Calculated properties

## Si5C (space group P-4m2)
HISS results
near-Fermi-level density of states (DOS, window half-width ≈ 0.4 eV): 0.007 states/eV per atom

## tetragonal Zr4HfC4 (space group #87), neutral missing zirconium atom (v_Zr), 36 atoms/cell
r2SCAN+SOC results
near-Fermi-level density of states (DOS, window half-width ≈ 0.4 eV): 0.280 states/eV per atom

## Mg3Y3PdCuAl (space group P3), neutral Mg vacancy, 27-atom cell
DFT-r2SCAN results
near-Fermi-level density of states (DOS, window half-width ≈ 0.4 eV): 0.711 states/eV per atom

## CsCl-type CoSi (space group Pm-3m), Re substituting for Co, 1 in 16
OFR2 results
near-Fermi-level density of states (DOS, window half-width ≈ 0.4 eV): 0.557 states/eV per atom
spin polarisation of the electronic states near the Fermi level: -43.72 %
M_tot per cell: 10.8 Bohr magnetons
highest spin moment of any atom: 0.833 Bohr magnetons

## trigonal ordered ZrPtS0.5Se3.5 (space group #156), selenium-site bismuth (Bi_Se) (site 3 of 7), 1 in every 21 substituted
mTASK results
near-Fermi-level density of states (DOS, window half-width ≈ 0.4 eV): 0.182 states/eV per atom

## cubic InPd (space group #221)
HISS results
near-Fermi-level density of states (DOS, window half-width ≈ 0.4 eV): 0.245 states/eV per atom

## orthorhombic Ga2Al2IrCo3 (space group #47)
PBEsol+SOC results
near-Fermi-level density of states (DOS, window half-width ≈ 0.4 eV): 0.500 states/eV per atom
highest spin moment of any atom: 0.144 Bohr magnetons
highest atom-resolved orbital moment mL in absolute value: 0.003 Bohr magnetons

## orthorhombic In8Mg3Sr3 (space group #71), strontium-site yttrium (Y_Sr) (17-fold site), 11.1% Y-doped
r2SCAN+SOC results
near-Fermi-level density of states (DOS, window half-width ≈ 0.4 eV): 0.345 states/eV per atom

## Mo2C (space group P-31m), Hf substituting for Mo, 1 in 18
optB88-vdW results
near-Fermi-level density of states (DOS, window half-width ≈ 0.4 eV): 0.623 states/eV per atom

## monoclinic Pd7MgSb2As2 (space group #12)
v2-sregTM results
near-Fermi-level density of states (DOS, window half-width ≈ 0.4 eV): 0.438 states/eV per atom

## monoclinic Ga5Ca3 (space group #11)
r2SCAN+SOC results
near-Fermi-level density of states (DOS, window half-width ≈ 0.4 eV): 0.269 states/eV per atom

## monoclinic AlTi4 (space group #15)
HISS results
remark: doubtful: the average over energy may be far from the value at the Fermi level itself, and can even change the other way
near-Fermi-level density of states (DOS, window half-width ≈ 0.4 eV): 0.692 states/eV per atom

## tetragonal Pd9Hf2Mg (space group #123), palladium-site zinc (Zn_Pd) (site 2 of 4), 1 in every 18 substituted
r2SCAN+SOC results
near-Fermi-level density of states (DOS, window half-width ≈ 0.4 eV): 0.261 states/eV per atom

## monoclinic Au18PtPd14 (space group #12)
DFT-r2SCAN results
near-Fermi-level density of states (DOS, window half-width ≈ 0.4 eV): 0.677 states/eV per atom

## ScCu6Si2 (space group P4/mmm), Hf substituting for Sc, 1 in 4
DFT-r2SCAN results
near-Fermi-level density of states (DOS, window half-width ≈ 0.4 eV): 0.323 states/eV per atom

## rhombohedral Ti8C5 (space group #166), carbon-site sulfur (S_C) (site 3 of 3), 1 in every 10 substituted
DFT-HSE06 results
remark: doubtful: the average over energy may be far from the value at the Fermi level itself, and can even change the other way
near-Fermi-level density of states (DOS, window half-width ≈ 0.4 eV): 0.334 states/eV per atom

## ZrMo3S7Cl (space group P1), far pair
r2SCAN+D3(BJ) results
near-Fermi-level density of states (DOS, window half-width ≈ 0.4 eV): 0.338 states/eV per atom
pair association energy (negative favors association): 1.673 eV

## trigonal Ga5RhZr3 (space group #157), neutral rhodium self-interstitial (Rh_i), 27 atoms/cell
MGGAC results
near-Fermi-level density of states (DOS, window half-width ≈ 0.4 eV): 0.361 states/eV per atom

## tetragonal CuNi4Pt5 (space group #123), platinum-site gallium (Ga_Pt) (site 1 of 3), 20% Ga-doped
DFT-r2SCAN results
near-Fermi-level density of states (DOS, window half-width ≈ 0.4 eV): 0.801 states/eV per atom
spin polarisation of the electronic states near the Fermi level: -37.16 %
M_tot per cell: 3.335 Bohr magnetons
highest spin moment of any atom: 0.997 Bohr magnetons

## tetragonal GaMo4Te4S4 (space group #119)
DFT (LDA) results
near-Fermi-level density of states (DOS, window half-width ≈ 0.4 eV): 0.607 states/eV per atom
spin polarisation of the electronic states near the Fermi level: -5.09 %
highest spin moment of any atom: 0.168 Bohr magnetons

## orthorhombic GaMg (space group #63)
mBEEF results
near-Fermi-level density of states (DOS, window half-width ≈ 0.4 eV): 0.288 states/eV per atom

## monoclinic In2Ag3Au2 (space group #12)
DFT-PBEsol results
near-Fermi-level density of states (DOS, window half-width ≈ 0.4 eV): 0.264 states/eV per atom

## CaNiCuSi2 (space group I-4m2), neutral Cu vacancy, 25-atom cell
HISS results
near-Fermi-level density of states (DOS, window half-width ≈ 0.4 eV): 0.355 states/eV per atom

## Cu2GeS3 (space group Imm2), Sn substituting for S (next to 2 Cu and 2 Ge), 1 in 15
optB86b-vdW results
remark: doubtful: the average over energy may be far from the value at the Fermi level itself, and can even change the other way
near-Fermi-level density of states (DOS, window half-width ≈ 0.4 eV): 0.187 states/eV per atom

## La8Bi3Te4Se (space group R-3m), Mo substituting for Bi, 1 in 6
DFT-r2SCAN results
near-Fermi-level density of states (DOS, window half-width ≈ 0.4 eV): 0.494 states/eV per atom

## Ta3Pd (space group Pm-3n), Au substituting for Pd, 1 in 8
MS-PBEl results
near-Fermi-level density of states (DOS, window half-width ≈ 0.4 eV): 1.009 states/eV per atom

## hexagonal AlNi2Nb (space group #194), neutral antisite nickel on the niobium sublattice (Ni_Nb), 32 atoms/cell
DFT-PBEsol results
near-Fermi-level density of states (DOS, window half-width ≈ 0.4 eV): 0.647 states/eV per atom

## tetragonal Mo2W4VTa (space group #115), tantalum-site niobium (Nb_Ta), 1 in every 4 substituted
r2SCAN+SOC results
near-Fermi-level density of states (DOS, window half-width ≈ 0.4 eV): 0.431 states/eV per atom

## tetragonal Mo3Nb2Ti (space group #123), niobium-site hafnium (Hf_Nb), 1 in every 8 substituted
DFT-PBEsol results
near-Fermi-level density of states (DOS, window half-width ≈ 0.4 eV): 1.070 states/eV per atom

## Au5Ag6Cu (space group Immm), neutral Au vacancy (site 3 of 3), 36-atom cell
DFT (LDA) results
near-Fermi-level density of states (DOS, window half-width ≈ 0.4 eV): 0.271 states/eV per atom

## monoclinic TiHf5N5 (space group #12)
DFT-HSE06 results
near-Fermi-level density of states (DOS, window half-width ≈ 0.4 eV): 0.318 states/eV per atom

## Zr8Ga4CN3 (space group P-3m1), neutral Zr vacancy (site 3 of 4), 48-atom cell
DFT-PBEsol results
near-Fermi-level density of states (DOS, window half-width ≈ 0.4 eV): 0.365 states/eV per atom